{"compound": "the reaction AlClF* → AlCl* + F* on Al/Ir-terminated IrAl(110)", "method": "r2SCAN+rVV10//rev-vdW-DF2", "remark": "the same calculation in rev-vdW-DF2 missed its lab check", "forward activation barrier from the adsorbed reactant [eV]": 1.02}
{"compound": "the gas-phase dissociative electron attachment e⁻ + WF2Cl2 → WF2Cl⁻ + Cl", "method": "PBE0-D3(BJ)//ωB97X-D3(BJ)", "remark": "not checked against measurements", "0 K thermochemical limit for the reaction [eV]": 2.55}
{"compound": "C5H8NO2⁻ binding to [Cu(H2O)4]⁺ in water to give [Cu(C5H8NO2)(H2O)] with release of 3 H2O", "system": "ligand, in any protonation state: L-prolinate", "method": "ωB97M-V/SMD//B3LYP-D4 with 12 explicit outer waters plus a DLPNO-CCSD(T) correction found without them", "remark": "the same calculation in ωB97M-V/SMD missed its lab check; the method's mean absolute error on like measurements is 2.3 log units", "log₁₀ K_bind (25 °C)": 9.1}
{"compound": "gaseous Ga(CH2tBu)Cl2", "system": "name: dichloro(neopentyl)gallium", "method": "binary-encounter-Bethe (BEB) theory on Hartree-Fock orbitals with an ωB97M-V threshold", "remark": "not checked against measurements", "total electron-impact ionization cross section at the peak [Å²]": 21.3, "peak position of the electron-impact ionization cross section [eV]": 75}
{"compound": "tantalum phosphide", "space_group": "I41md", "system": "freestanding NW (wire axis ∥ [100], D = 0.6 nm), 6 atoms per repeat, as Ta3P3", "method": "r²SCAN", "remark": "this method missed its lab check on elements' work functions", "electron work function [eV]": 4.04}
{"compound": "Ruddlesden-Popper Sr3Ti2O7 with 2 Al for Ti and 1 O vacancy in 2 formula units", "system": "lowest arrangement found, stress-free, space group Cmmm, the ideal Ruddlesden-Popper cell's axes a ≤ b, single domain at 0 K and fixed strain", "method": "DFT-LDA", "remark": "the same calculation in r2SCAN+rVV10 missed its lab check", "directionally averaged static relative permittivity εr": 22.1, "zero-frequency relative permittivity along a": 24.1, "b-axis static k value": 24.1, "c-axis static dielectric constant": 18.1}
{"compound": "saddle point for the gas-phase MoI4 + SiH4 → Mo(SiH3)I3 + HI silylation reaction", "system": "triplet path", "method": "ωB97X-D3(BJ)", "unsigned imaginary frequency νi [cm^-1]": 513, "Σq_Hirshfeld (atoms of reactant 1) [e]": 0.02, "sum of atomic spin populations over the first reactant": 1.99}
{"compound": "a 6-atom Bi cluster on Ru(0001), with a quarter layer of O in hcp hollows (2×2)", "system": "lowest flat-lying form", "method": "r2SCAN+rVV10", "remark": "the slab's magnetism may be an artefact; the flat form isn't level", "d_min(Bi-Bi) in the cluster [Å]": 3.24, "shortest interatomic distance to O in the surface [Å]": 2.23, "net Bader charge of the cluster [e]": 1.36, "ms of the cluster (Hirshfeld, net) [Bohr magnetons]": 0.0, "E_adh (vs. isolated cluster at its as-adsorbed geometry, positive if bound) [eV]": 12.84}
{"compound": "N(CH3)3 on Ni-terminated δ-Ni2Si(100), axes b < a < c", "method": "RPBE//rev-vdW-DF2", "remark": "the same calculation in rev-vdW-DF2 missed its lab check on binding energies", "adsorption Gibbs free energy ΔG_ads(T, p) at T = 200 °C and p = 10 Pa, harmonic approximation [eV]": 0.71, "adsorption Gibbs free energy ΔG_ads(T, p) at T = 300 °C and p = 10 Pa, harmonic approximation [eV]": 0.96, "adsorption Gibbs free energy ΔG_ads(T, p) at T = 400 °C and p = 10 Pa, harmonic approximation [eV]": 1.21}
{"compound": "single Ta atom on suspended h-BN monolayer with a tetravacancy centred on one N whose 6 edge atoms are each terminated by one H", "system": "where it lands", "method": "r2SCAN+rVV10", "Bader charge on the Ta atom [e]": 0.54, "Ta magnetic moment (Hirshfeld) [Bohr magnetons]": 2.49, "total magnetization [Bohr magnetons]": 3, "shortest tantalum–nitrogen distance [Å]": 2.20, "shortest tantalum–boron distance [Å]": 2.27}
{"compound": "an O vacancy with added H near the interface of Al2O3 on Si(001)", "system": "0.2 Å into the amorphous Al2O3 from interface 1, the upper (001) face of Si against Al2O3", "method": "r²SCAN", "remark": "one site in one model; not checked against measurements", "binding energy (positive if bound) relative to interstitial H 6.4 Å into the amorphous Al2O3 (Fermi level at the VBM of Si) [eV]": -0.15, "binding energy (positive if bound) relative to interstitial H 6.4 Å into the amorphous Al2O3 (Fermi level at mid-gap of Si) [eV]": -0.15}
{"compound": "Fe on Ga's site near the interface of amorphous Al2O3 on amorphous InGaZnO4", "system": "2.3 Å into the amorphous InGaZnO4 from interface 1", "method": "HISS", "remark": "one site in one model; the same calculation in HSE06 missed its lab check", "Et − Ev (+1/0), a-InGaZnO4 [eV]": 1.36}